Calculations on La5Ni2Ir3 (space group Immm) (wavelength: 2000, thickness: 10) with r2SCAN+rVV10, for the best-conducting or the mean polarisation yield a lowest plasmon energy (best-conducting or mean polarization) of 11.25 eV.